Calculated properties

bulk SnF4 [I4/mmm], etch reaction SnF4(s) + 2 Htfac(g) → SnF2(tfac)2(g) + 2 HF(g) (tfac = trifluoroacetylacetonate); r2SCAN+rVV10; overall ΔE per removed atom: 1.22 eV
added Ag atom in a-Zr41Si11N48, initially placed in the largest voids and relaxed, averaged over sites; PBEsol on r2SCAN geometries (remark: the same calculation in r2SCAN missed its lab check; a learned potential made the glass; single hops understate the barrier to diffusion); single-hop diffusion barrier, easiest hop: 0.91 eV; saddle-point energy of the lowest-barrier hop relative to bulk Ag: 1.78 eV
bare Ir(111), band of the symmetric Ru-O stretch of O bonded to Ir and Ru (one mode per cell) at the reacting site after the step RuO4 → RuO3* + O*, 1.0 nm² cell; rev-vdW-DF2 (remark: such values missed their lab check in r2SCAN+rVV10; the product may have lower forms); harmonic frequency: 674 1/cm
hydroxylated monoclinic HfO2 (001) facet with 7.6 μ-OH groups per nm², C atom (bonded to 3 H and O) of intact adsorbed MeOH, adsorption density 0.95 nm⁻²; PBEsol ΔSCF on r2SCAN+rVV10 geometries (remark: its lab check passed, but had no case like this); C 1s binding energy (referenced to the vacuum level of the adsorbate-free surface, calibrated to one measured line): 292.02 eV
clean CoSi2(111) surface with Si–Co–Si trilayer termination, O atom (bonded to C and Ti, and to Si of the surface; one of 3 alike) of intact adsorbed Ti(OMe)4, adsorption density 0.91 nm⁻²; r2SCAN ΔSCF on r2SCAN+rVV10 geometries (remark: not checked against measurements); core-level O 1s binding-energy shift (relative to O bonded to C and Ti in gaseous Ti(OMe)4, after adding the adsorbate-free surface's work function): 1.22 eV; initial-state part of the O 1s shift (relative to O bonded to C and Ti in gaseous Ti(OMe)4, after adding the adsorbate-free surface's work function): 3.43 eV; final-state (screening) part of the O 1s shift (relative to O bonded to C and Ti in gaseous Ti(OMe)4, after adding the adsorbate-free surface's work function): -2.21 eV
amorphous-phase Ga2O3, O atom (neighbours Ga at 1.83 Å (which has 4 O), Ga at 1.86 Å (4 O), Ga at 1.92 Å (5 O)), no defects, quench #5, broadening = 1 eV, energy calibrated to expt. ZnO peak; LAK with a full core hole on r2SCAN geometries (remark: such values missed their lab check; a learned potential made the glass); oxygen K-edge XAS onset (0.25 Mb cross-section threshold): 533.28 eV; O K-edge absorption centroid position in the 528–548 eV window: 538.76 eV; X-ray absorption peak energy E_p (O K edge, 1st of 2 peaks): 535.7 eV; energy of the 2nd of 2 peaks in the O K-edge XANES: 537.7 eV
amorphous SiO2 terminated with free OH groups at 1.4 per nm², etch step (*O)2Si(OH)2 + H2O(g) → (*O)Si(OH)3 + *OH (H2O breaking the Si-O back bond, with a neighbouring group of the surface as the proton's relay; once the site has reacted with 1 H2O), scission of the 1.63 Å bond at the Si with starting Si-O bonds of 1.61, 1.63, 1.63 and 1.64 Å, in-plane cell area 1.45 nm²; RPBE//r2SCAN+rVV10 (remark: not checked against measurements; one patch of a glass that a learned potential made; one site of one small amorphous model; the surface is metastable, as it has a lower form); E_ads of the reactant (negative if bound): -0.14 eV; ΔE_rxn (separated reactants → product, best site found): -0.28 eV
amorphous In-Ga-Zn-O (In:Ga:Zn = 5:1:6), In atom (bonded to 6 O at 2.12 to 2.26 Å), defect-free quenched configuration #7; HSE06 on r2SCAN geometries (remark: such values missed their lab check, which had only other elements; a learned potential made the glass); ¹¹⁵In NQCC (C_Q): -128 MHz
capacitor at V = 0 (film: wurtzite Ga0.67Sc0.33N (0001), both electrodes: HfN (111) with N termination), 8 cation layers thick, ordered alloy with minority cations in zigzag chains, rock-salt HfN strained to match the film, abrupt interfaces, single domain; RPBE on r2SCAN+rVV10 geometries (remark: not checked against measurements; an electrode reconstructed); normal component of the electric field within the film (negative if directed against the polarisation): -8.1 MV/cm
SiH3Br* → SiH3* + Br* on the Mo/Si-terminated (110) surface of tetragonal MoSi2; r2SCAN+rVV10//rev-vdW-DF2 (remark: not checked against measurements); ΔE_rxn (species adsorbed separately): -0.13 eV
polar orthorhombic Hf0.5Zr0.5O2 (space group 29) with cation-site Zn at 3.12% and compensating O vacancies on 1.56% of the O sublattice, epitaxial constraint: polar phase (001), biaxial strain +2%, orientation of lowest energy for this phase, 1 SQS, Zr16Hf15ZnO63; PBEsol (remark: not checked against measurements); min(a_pc, b_pc, c_pc): 4.976 Å; intermediate pseudo-cubic cell parameter: 5.133 Å; longest pseudocubic lattice parameter: 5.341 Å
monoclinic ZrO2 [P21/c], Ca on Zr's site next to interstitial F, charge -3; r2SCAN (remark: such values missed their lab check); initial-state O 1s BE shift vs. pristine bulk (one atom at 3.1 Å from the defect center, lower-valued of 2 distinct environments there): -0.85 eV; initial-state O 1s core-level binding energy shift relative to the pristine crystal for an atom 3.1 Å from the defect center (higher value of 2 inequivalent site types at that distance): -0.54 eV; initial-state O 1s core-level shift ΔE_B with respect to the perfect crystal for the atom at 3.3 Å from the defect centre: -0.75 eV; initial-state O 1s core-level shift ΔE_B with respect to the perfect crystal for the atom at 3.4 Å from the defect centre: -0.52 eV; initial-state O 1s core-level shift ΔE_B with respect to the perfect crystal for the atom at 3.6 Å from the defect centre: -0.90 eV; initial-state O 1s core-level shift ΔE_B with respect to the perfect crystal for the atom at 3.7 Å from the defect centre: -0.66 eV
amorphous In-Ga-Zn-O (In:Ga:Zn = 1:1:2), O atom (bonded to 1 Ga and 2 Zn at 1.82 to 1.91 Å), defect-free quenched configuration #8; HSE06 on r2SCAN geometries (remark: such values missed their lab check; a learned potential made the glass); ¹⁷O NMR quadrupolar coupling parameter C_Q: 4.64 MHz
a-Al2O3, surface OH number density = 7.2 per nm², etch step *Al + *OH + HCl(g) + H2O(g) → *Al-Cl + H2O(g) + H2O(g) (HCl turning OH into H2O, with H2O as the proton's relay), in-plane supercell area: 1.11 nm2; ωB97M-V//r2SCAN+rVV10 (remark: not checked against measurements; a barrierless path may exist; a higher saddle may lie on the way; one patch of a glass that a learned potential made; other bonds change too; the saddle covers only a later part of the step; the saddle may be that of another motion; the surface is metastable, as it has a lower form); activation barrier relative to the adsorbed state: 0.11 eV
Si0.5Ge0.5 (100) (2×1) dimer-reconstructed surface, one H per dimer atom, partly Cl-substituted (3.3 Cl/nm² in place of H), recoil ejection of SiCl from the surface, kick along the outward surface normal applied to SiCl as a unit, 2 Si-Si and 1 Si-Ge surface bonds, Si 2.00 Å beneath the topmost atom, 1.22 nm² supercell, T = 0 K; HSE06 on r2SCAN geometries (remark: not checked against measurements); rigid separation energy of neutral SiCl from the surface (no atoms relaxed): 6.32 eV
ordered Hf0.5Zr0.5O2 [Pc, monoclinic], W_{Hf}-H_{i} pair, polar orthorhombic phase, Hf and Zr in alternate (001) planes, charge +1, spin 1, about C1 symmetry, nucleus: Hf with 7 O at 2.04 to 2.26 Å, 3.48 Å from the atom with the most spin; HSE06; Voronoi spin population of the atom: 0.004 electrons; d contribution to the site's PAW-sphere spin magnetisation: 0.003 electrons
amorphous ternary oxide containing indium and gallium in a mole ratio of 1 to 1, O atom (bonded to 3 In and 1 Ga; to 2 In and 1 Ga without the defect; 2.85 Å from the defect) at an O vacancy holding two H (charge +2; as one H on metal and a hydroxyl; the missing O was bonded to 3 In and 1 Ga; nearest metals In at 2.0 Å, In at 2.2 Å, Ga at 2.4 Å, In at 2.8 Å and In at 3.8 Å); r2SCAN (remark: such values missed their lab check; a learned potential made the glass); ¹⁷O NMR quadrupolar coupling parameter C_Q: 2.50 MHz; electric field gradient asymmetry parameter: 0.33
Rh(PF3)2* → Rh(PF3)* + PF3* over RhSi(011) in the MnP structure type (b < a < c), Si-terminated, carrying 12.6 Si/nm², periodic surface cell of 1.58 square nanometres; harmonic transition-state theory on r2SCAN+rVV10//rev-vdW-DF2 (remark: the same calculation in rev-vdW-DF2 missed its lab check on clean surfaces' barriers; the barrier may be too high, as the path starts above the reactants' lowest state; the search may have missed a lower arrangement of the layer); log10 of the forward rate constant in s⁻¹ at 200 °C: 6.9; log10 of the forward rate constant in s⁻¹ at 300 °C: 7.9; log10 of the forward rate constant in s⁻¹ at 400 °C: 8.7; log10 k_b (s⁻¹ per site, unit coverages) at 300 °C: 6.4
gaseous InMe(NH2)2, name: diamido(methyl)indium; binary-encounter-Bethe (BEB) theory on Hartree-Fock orbitals with an ωB97M-V threshold (remark: this method missed its lab check); peak electron-impact total ionization cross section (TICS): 12.3 Å²
amorphous ternary oxide containing indium and gallium in a mole ratio of 2 to 1, O atom (bonded to 1 In and 3 Ga; 3.69 Å from the defect) at an O vacancy (charge +2; the missing O was bonded to 1 In and 2 Ga; nearest metals Ga at 2.1 Å, In at 2.2 Å, Ga at 2.6 Å, Ga at 2.8 Å and In at 3.6 Å); r2SCAN (remark: such values missed their lab check; a learned potential made the glass; includes a lasting rearrangement of the glass); ¹⁷O NMR quadrupolar coupling parameter C_Q: 4.04 MHz; electric field gradient asymmetry parameter: 0.51
Mg grain boundary diffusion along the Σ9 (221)[1-10] symmetric tilt boundary in fcc Al; PBEsol (remark: the same calculation in r2SCAN missed its lab check; may depend on the cell's width); Mg–V pair migration energy along [1-10] (Al sites): 0.60 eV
amorphous Si3N4 with 4.3 NH2 and 4.3 NH per nm², band of the symmetric C-H stretch of CH3 bonded to Si (3 modes per cell) at the reacting site after the step N-H* + SiMe3(NMe2) → N-SiMe3* + HNMe2, 1.2 nm² cell; r2SCAN+rVV10 (remark: such values missed their lab check in r2SCAN+rVV10; one small patch, and a learned potential made the glass; the product may have lower forms); harmonic band position averaged over modes with intensities as weights: 2998 1/cm; Morse estimate of the anharmonic vibrational wave number: 2869 1/cm; ν̃_harm with H replaced by ²H: 2153 1/cm
gaseous Si(O)HMe, name: hydrido(methyl)oxosilicon; binary-encounter-Bethe (BEB) theory on G0W0 levels//ωB97X-D3(BJ) (remark: this method missed its lab check); peak electron-impact total ionization cross section (TICS): 8.24 Å²
2H-MoTe2, vanadium-on-molybdenum substitution; HSE06; d_min(V–Te), q = 0: 2.66 Å; distance of the V atom from the lattice site, charge 0: 0.05 Å; d_min(V–Te), q = -1: 2.67 Å; distance of the V atom from the lattice site, charge -1: 0.00 Å
the aqueous cleavage of the Zr-O bond of Zr(OH)3-OZr(OH)3 (a cluster model of ZrO2) by HF2⁻, 3 further explicit waters, etchant at 1 mol/L, a path on which the metal first binds the new group; ωB97M-V/C-PCM//B3LYP-D4 (remark: this method missed its lab check; includes the metal's uptake of water; the metal may hold too few waters; forms with a further bridge, which can be much lower, were left out); relative Gibbs energy of the post-reaction complex (25 °C, separated reactants as zero): -193.8 kJ/mol
C [Fd-3m], Mg on C's site next to O on C's site, charge 0, spin 1, about Cs symmetry, nucleus: C with 3 C at 1.49 to 1.50 Å and 1 Mg at 2.01 Å, 4.31 Å from the atom with the most spin; HSE06 (remark: the ground state is unsure); smallest-magnitude principal value of the ¹³C hyperfine tensor: 30.0 MHz; ¹³C hyperfine tensor eigenvalue with the second-largest absolute value: 30.3 MHz; A(¹³C) principal value (largest in magnitude): 107 MHz; core-polarization contribution to the ¹³C isotropic hyperfine coupling constant: -29.5 MHz
gas-phase protolysis SiCl(CH3)3 + CH3C(O)OH → Si(CH3)3(OC(CH3)(O)) + HCl; ωB97M-V//ωB97X-D3(BJ) (remark: this method missed its lab check on activation energies); enthalpic barrier at 298 K from infinitely separated reactants along the singlet reaction path: 85.7 kJ/mol
3C-SiC(001)-2×1, otherwise covered with H, reaction BH3(g) → BH2* + H* (dissociative adsorption) at the two atoms of one dimer (bare Si and bare Si), 1.52 nm² simulation cell; rev-vdW-DF2//r2SCAN+rVV10 (remark: r2SCAN+rVV10 missed its lab check on barriers); activation barrier relative to the adsorbed state: 0.21 eV; saddle-point energy relative to the separated reactants: -1.49 eV; activation energy for the back reaction: 1.81 eV
short-circuited Mo(110)/wurtzite Al0.67Sc0.33N(0001)/Mo(110) capacitor, 8 cation planes thick, ordered alloy with zigzag chains of the rarer cation, at +2% biaxial strain, bcc Mo strained to fit the film, abrupt single-domain model; RPBE on r2SCAN+rVV10 geometries (remark: the same calculation in r2SCAN+rVV10 missed its lab check; the electrode is strained by up to 5.7%; includes any change in the interface's bonding); change in electron Schottky barrier height on polarization reversal (P away from minus toward the electrode): -0.23 eV
near-interface Si dangling bond with two Si and one Ge back-bonds at SiO2 on Si-strained Si0.75Ge0.25(110), 0.8 Å into the Si0.75Ge0.25 from interface 2, total charge +1, reaction: Si-H → bare Si + H in a nearby bond; r2SCAN + transition-state theory with a kT/h prefactor (remark: one path at one site in one model; the products have a lower arrangement; the same calculation in HSE06 missed its lab check); decadic logarithm of the ZPVE-corrected rate constant of the reverse reaction in s⁻¹ at 125 °C: 6.5; decadic logarithm of the ZPVE-corrected rate constant of the reverse reaction in s⁻¹ at 400 °C: 9.3
amorphous ternary oxide containing gallium and zinc in a mole ratio of 1 to 2, O atom (bonded to 1 Ga and 2 Zn; to 1 Ga and 3 Zn without the defect; 3.66 Å from the defect) at interstitial H (charge -1; as H on metal; nearest metals Zn at 1.7 Å, Zn at 1.7 Å, Zn at 2.6 Å, Ga at 2.7 Å and Zn at 2.7 Å); r2SCAN (remark: not checked against measurements; a learned potential made the glass; usually not the lowest form at this charge; without the cell's charged background, about 0.2 eV higher per unit of positive charge; with the core hole its sign may differ); initial-state contribution to the O 1s binding energy shift from the average over O atoms in the defect-free film: -0.23 eV; O 1s binding energy shift without final-state effects, relative to the same atom in the absence of the defect: -0.13 eV
H_i close to the Ge(001)–Al2O3 boundary, interface 2 (lower (001) face of Ge, against Al2O3), 7.0 Å into the Ge, coordinated by 2 Ge in charge state +1 and by 1 Ge in charge state -1; HSE06 (remark: one site in one model; this method missed its lab check; includes rebonding); total mass-weighted displacement, +1/-1: 9.7 amu^½ Å